| crystal | space group | system | method | remark | result |
|---|---|---|---|---|---|
| HgMgTe₄Zn₂ | I-4, No. 82 | point defect Ga_Zn (site 1 of 2), 1 out of 8 | SOGGA11 | doubtful | total magnetic moment per cell 0.234 μB; max. atomic spin moment ms 0.043 μB |
| Fe₄MnNi₅ | P4/m, No. 83 | - | MEAM (force field) | - | modulus of rigidity (Hill average) 70.14 GPa; Young's modulus (Voigt–Reuss–Hill average) 185.7 GPa; elastic constant C11 250.8 GPa; elastic constant C12 131.8 GPa; elastic constant C13 134.2 GPa; elastic constant C33 277.7 GPa |
| F₆Li₂V | P4₂/mnm, No. 136 | point defect Liᵢ×, supercell size: 36 atoms, reference: pure elements | r2SCAN | - | defect formation enthalpy ΔHf -3.14 eV |
| thallium astatide | Fm-3m, No. 225 | point defect Va_At×, 32-atom cell, Tl-rich growth conditions | TM | doubtful: it includes the strain energy of another functional's geometry | defect formation enthalpy ΔHf 1.43 eV |
| AuGe₂Zr | C2/m, No. 12 | point defect Auᵢ×, supercell size: 32 atoms, reference: pure elements | PBEsol | - | defect formation enthalpy ΔHf 1.61 eV |
| TiNbMo2N4 | P-6m2 | neutral Nb-on-Mo antisite, 32-atom cell, from the pure elements | PBEsol | - | defect formation enthalpy ΔHf -1.15 eV |
| HoAu2 | I4/mmm | (100) surface, 3.7 Å film | r2SCAN | doubtful | electronic density of states near the Fermi level (within about 0.2 eV) 1.233 states/eV per atom |
| FeLiO₆Pb₂ | - | (010) surface slab, ~8 Å thick, indexed on the ordered crystal's axes, outermost Pb replaced by Hf | BEEF-vdW | - | work function Φ 5.35 eV |
| Bi₂F₈Zn | C2/m, No. 12 | - | PBEsol | - | V/N 14.4 Å³/atom |
| Mg2NiS4 | Cmmm | - | PBEsol | - | E_form -0.90 eV per atom |
| Ag₃Al₇ | C2/m, No. 12 | (110) face, 11.5 Å thin film | LDA | - | electronic density of states near the Fermi level (within about 0.2 eV) 0.379 states/eV per atom |
| Al₃Pt₂Sr₂ | C2/m, No. 12 | (100) face, 14.6 Å thin film | PBEsol | - | work function Φ 3.07 eV |
| Co2Ag2Cu | - | (001) film, about 11 Å thick (on the ordered crystal's own axes), with In for the outermost Ag | r2SCAN | - | work function Φ 4.30 eV |
| HfN₆NbZr₄ | P3m1, No. 156 | point defect H_N (site 6 of 6), 1 out of 18 | r2SCAN | - | lattice parameter along the a axis 3.216 angstrom; lattice constant c 15.70 angstrom; mean distance between the dopant and its 6 nearest neighbours 2.190 angstrom; volume change per atom -0.218 % |
| MnN₂Sc₆Zn | R32, No. 155 | - | r2SCAN | doubtful: it includes the strain energy of another functional's geometry | formation energy referenced to the R-3c phases of Sc₃ZnN and Sc₃MnN 9.375 meV atom⁻¹ |
| Ti₂V₄W₃ | P-3m1, No. 164 | (10-11) face, 10.2 Å thin film | r2SCAN+D3(BJ) | doubtful | magnetic moment per atom 0.47 μB per atom |